| Crystal | System | Theory | Remark | Energy to dissolve Si, consuming low cristobalite and producing monoclinic HfO2 [eV per Si] | Magnitude of the dopant-induced change in the vacuum potential step across the slab [eV] |
|---|---|---|---|---|---|
| freestanding HfO2 membrane with (-111) faces and 6 cation layers, derived from the monoclinic P21/c polymorph | 2×1 cell, bare, doped with 1 Si for Hf per 87 Å² cell, dopants in the middle layers | r2SCAN+rVV10 | not checked against measurements | 2.314 | 0.24 |